First-principles data

α-quartz silicon dioxide (#154), S–F complex (S_O–Fᵢ), charge 0, spin 1/2, about C1 symmetry, nucleus: Si with 3 O at 1.60 to 1.61 Å and 1 S at 2.09 Å, 2.09 Å from the atom with the most spin / r2SCAN on HSE06 geometries / net spin on the atom (in its Voronoi cell): 0.005 electrons
3C-SiC (F-43m), Mn on Si's site, 3C polytype, charge -1, spin 2, about Cs symmetry, nucleus: Si with 4 C at 1.86 to 1.90 Å, 3.07 Å from the atom with the most spin, mean of 4 alike, the lower in isotropic coupling's size of 2 such / PBEsol on HSE06 geometries / net spin on the atom (in its Voronoi cell): 0.022 electrons
c-indium(III) oxide, Ti–O complex (Ti_In–Oᵢ), charge +2, spin 1/2, on the In site with 6 O at a mean 2.19 Å, about C1 symmetry, nucleus: O with 1 O at 1.31 Å, 1 Ti at 2.13 Å and 1 In at 2.27 Å, part of the defect and with the most spin / DFT-HSE06 (remark: the sign means little, as η is near 1) / quadrupole coupling eQVzz/h of ¹⁷O: -13.0 MHz / field-gradient asymmetry η: 0.94
BN (F-43m), Cu on B's site, charge 0, spin 1, about C2v symmetry, nucleus: B with 4 N at 1.53 to 1.57 Å, 2.65 Å from the atom with the most spin, mean of 4 alike / r2SCAN on HSE06 geometries (remark: in a test radical the isotropic part was over 25% off the all-electron value) / isotropic ¹¹B hyperfine coupling a: -6.63 MHz / axial ¹¹B hyperfine coupling b (A∥ = a + 2b): 0.94 MHz
monoclinic hafnia, Ba–F complex (Ba_Hf–Fᵢ), charge -1, on the O site with 3 Hf at 2.04 to 2.14 Å, atom: F with 3 Hf at 2.15 to 2.67 Å, 6 O at 2.26 to 2.75 Å and 1 Ba at 2.42 Å, part of the defect / PBEsol ΔSCF on r2SCAN geometries (remark: such values missed their lab check, which had only other elements) / core-level F 1s binding-energy shift (relative to F on O's site at charge +1): -1.14 eV
IrAl₃ (#194), self-supporting film (orientation (112̄0), thickness 0.43 nm), 2-layer slab at 300 K, current in the [0001] direction / DFT-r2SCAN (remark: not checked against measurements) / ballistic conductance per width: 3.09 G₀/nm / ballistic conductance per cross-sectional area: 0.560 ×10¹⁵ S/m² / ratio to the bulk's ballistic conductance per area: 1.68 / ratio to the bulk's conductivity (at the same constant relaxation time): 1.72
Zn-doped layered hexagonal BeO (25% of cation sites, layers held flat), unstressed, disorder represented by a single Be₃₆Zn₁₂O₄₈ quasirandom cell / r2SCAN+rVV10 (remark: not checked against measurements) / energy relative to the wurtzite phase: 264.3 meV per formula unit
Si–Ge oxidation reaction between HO₂⁻ and the Si(GeH₃)(OH)₂–GeH₃ molecular cluster model of SiGe in aqueous solution, multistep oxidation pathway, [etchant] = 1 M, without additional explicit water / ωB97M-V/SMD//B3LYP-D4 (remark: this method missed its lab check; with so few waters the barrier may be far off; ωB97M-V's barriers for Ge and SiGe are far above those from measured etch rates) / gas-phase electronic part of the Gibbs energy barrier at 25 °C: 17.9 kJ/mol / continuum solvation part of the Gibbs energy barrier at 25 °C: 7.8 kJ/mol / zero-point part of the Gibbs energy barrier at 25 °C: 0.6 kJ/mol / thermal enthalpy part of the Gibbs energy barrier at 25 °C: -2.5 kJ/mol / entropic (-TΔS) part of the Gibbs energy barrier at 25 °C: 6.8 kJ/mol